We ran r²SCAN on RhIr2Zn8 [Immm] and found that its interband ε2 (0.5 eV) is 48, its interband ε2 (0.75 eV) is 30, its interband ε2 (1 eV) is 29, its interband ε2 (1.25 eV) is 27, its interband ε2 (1.5 eV) is 22 and its interband ε2 (2 eV) is 18.
When Y3Au3Al8 intermetallic [No. 12] is calculated with r²SCAN, the plasma frequency is 3.29 eV, the rms Fermi velocity is 4.10 ×10⁵ m/s, the resistivity times mean free path is 20.3 ×10⁻¹⁶ Ω m², the lowest plasma frequency is 2.82 eV, the highest plasma frequency is 3.56 eV and the resistivity times mean free path along best axis is 17.7 ×10⁻¹⁶ Ω m².
When CaAg5Zn7 intermetallic [No. 44] is calculated with r²SCAN, the absorption of a small sphere in water (400 to 700 nm) is 18 μm²/μm³ and the absorption of a small sphere in water (700 to 1350 nm) is 1.5 μm²/μm³.
In the lab, FeSe (P4/nmm) shows a formation enthalpy of -75.3 kJ/mol (298 K). When β-ferrous selenide [No. 129] is calculated with r2SCAN+rVV10, the formation energy is -0.38 eV per atom.
When TmNiGe2 (thulium nickel germanide) [No. 63] is calculated with r²SCAN, the colour CIELAB (L*) is 75, the colour CIELAB (a*) is 0.00, the colour CIELAB (b*) is 0.00 and the colour CIELAB (C*) is 0.00.
When Nb2MoIr intermetallic [No. 123] is calculated with r²SCAN, the resistivity times mean free path along worst axis is 9.55 ×10⁻¹⁶ Ω m².
We ran r2SCAN+rVV10 on AgTe2S4 [No. 12] and found that its calculated band gap is 0.00 eV.
We ran r2SCAN+rVV10 on C13H22O [No. 2] and found that its mean Bader charge (C) is 0.07 e, its mean Bader charge (H) is 0.01 e and its mean Bader charge (O) is -1.25 e.